[DFT (r2SCAN)] triclinic PbAuO2 [P-1]: DOS effective mass md* of the conduction band = 0.93 m_e, effective conduction band density of states (300 K) = 2.3e+19 per cm³, energy separation to the next conduction band = 2.49 eV, hole effective mass mp* = 0.79 m_e, hole density-of-states effective mass = 0.96 m_e, 300 K effective density of valence-band states NV = 2.3e+19 per cm³
[r2SCAN+U] triclinic MgMnV(PO4)2F2 [P-1]: DOS effective mass md* of the conduction band = 18 m_e, effective conduction band density of states (300 K) = 2e+21 per cm³, energy of the next same-spin conduction band above the lowest conduction band = 0.09 eV, hole effective mass mp* = 1.9 m_e, hole density-of-states effective mass = 3.6 m_e, 300 K effective density of valence-band states NV = 1.7e+20 per cm³
[DFT (r2SCAN)] orthorhombic YScO3 [Imma]: DOS effective mass md* of the conduction band = 0.78 m_e, effective conduction band density of states (300 K) = 1.7e+19 per cm³, energy separation to the next conduction band = 0.20 eV, hole effective mass mp* = 1.3 m_e, hole density-of-states effective mass = 1.4 m_e, 300 K effective density of valence-band states NV = 4.1e+19 per cm³
[r2SCAN+rVV10] cubic Rb2LiEuBr6 [Fm-3m]: DOS effective mass md* of the conduction band = 5.3 m_e, effective conduction band density of states (300 K) = 3.1e+20 per cm³, energy of the next same-spin conduction band above the lowest conduction band = 4.16 eV, hole effective mass mp* = 2.0 m_e, hole density-of-states effective mass = 5.2 m_e, 300 K effective density of valence-band states NV = 3e+20 per cm³
[r2SCAN+rVV10] Ca2PCl [C2/c]: DOS effective mass md* of the conduction band = 1.2 m_e, effective conduction band density of states (300 K) = 3.1e+19 per cm³, energy separation to the next conduction band = 0.00 eV, hole effective mass mp* = 1.1 m_e, hole density-of-states effective mass = 1.1 m_e, 300 K effective density of valence-band states NV = 3e+19 per cm³
[DFT (r2SCAN)] monoclinic K2TiH2F8 [P2_1/c]: DOS effective mass md* of the conduction band = 47 m_e, effective conduction band density of states (300 K) = 8.2e+21 per cm³, energy separation to the next conduction band = 0.00 eV, hole density-of-states effective mass = 31 m_e, 300 K effective density of valence-band states NV = 4.4e+21 per cm³, energy offset between the first and second valence bands = 0.00 eV
[r2SCAN+U] Ca4Mn3O10 [Pbca]: DOS effective mass md* of the conduction band = 1.4 m_e, effective conduction band density of states (300 K) = 4.3e+19 per cm³, energy of the next same-spin conduction band above the lowest conduction band = 0.00 eV, hole effective mass mp* = 8.0 m_e, hole density-of-states effective mass = 11 m_e, 300 K effective density of valence-band states NV = 9.7e+20 per cm³
[DFT (r2SCAN)] ScNbNi2Sn2 [R3m]: DOS effective mass md* of the conduction band = 3.0 m_e, effective conduction band density of states (300 K) = 1.3e+20 per cm³, energy separation to the next conduction band = 0.67 eV, hole effective mass mp* = 1.3 m_e, hole density-of-states effective mass = 3.6 m_e, 300 K effective density of valence-band states NV = 1.7e+20 per cm³